the reaction Mo((CH3)3CN)2(N(CH3)2)2* → Mo((CH3)3CN)2(CH3NCH2)(N(CH3)2)* + H* on Mo(110) precovered with 4.6 NH per nm² (1.75 nm² cell) was studied in r2SCAN+rVV10//rev-vdW-DF2 (remark: the same calculation in rev-vdW-DF2 missed its lab check on clean surfaces' barriers), where its reaction barrier measured from the adsorbed reactant equals 0.47 eV, its transition-state energy referenced to the vapour-phase reactant equals -3.51 eV and its transition-state destabilization relative to the clean surface, both energies referenced to the gas (positive = less stable) equals 1.32 eV. Within r2SCAN+rVV10, SiH$_3$ on the bare p(2×2)-reconstructed Ge(100) surface with buckled dimers (molecular adsorption, coverage 0.78 nm⁻²) is found to have a Q$_{Bader}$(adsorbate), net of 0.16 e, a vacuum energy level shift on adsorption of -0.03 eV and an adsorbate magnetic moment, Hirshfeld spin analysis, magnitude of 0.00 μ_B. the gas-phase ion-pair formation e⁻ + MoO2Cl2(NMe3) → MoO2Cl(NMe3)⁺ + Cl⁻ + e⁻ was studied in B2GP-PLYP-D3(BJ)//ωB97X-D3(BJ) (remark: not checked against measurements), where its 0 K thermochemical threshold energy equals 6.74 eV. Ru at the Hf position in 1T-HfS$_2$ was studied in r2SCAN+rVV10, where its Ru–S nearest-neighbour bond length for charge -2 equals 2.44 angstrom and its off-center displacement of Ru (charge state -2) equals 0.19 angstrom.